Calculated properties

At the DD-PBE0 on HSE06 geometries level, a zinc atom occupying a tin lattice site in rutile SnO₂ (P4₂/mnm, tetragonal) (charge -1, spin 1/2, about Cs symmetry) shows a spin population summed over all O atoms of 1.02 electrons, a spin population summed over all Sn atoms of -0.01 electrons and a spin population summed over all Zn atoms of 0.00 electrons.
At the HSE06 level, a tantalum atom occupying a zirconium lattice site in monoclinic ZrO₂ (P2₁/c, monoclinic) (charge 0, spin 1/2, about C1 symmetry) shows a spin population summed over all O atoms of 0.24 electrons, a spin population summed over all Ta atoms of 0.66 electrons and a spin population summed over all Zr atoms of 0.10 electrons.